Simulation summary

Sc2Nb2O7 (C2/m) | PBEsol+DMFT | max. long-lived d moment (PM state): 0.233 μ_B | maximum instantaneous local moment of a d shell: 1.444 μ_B | ratio of the quasiparticle effective mass to the band mass: 1.215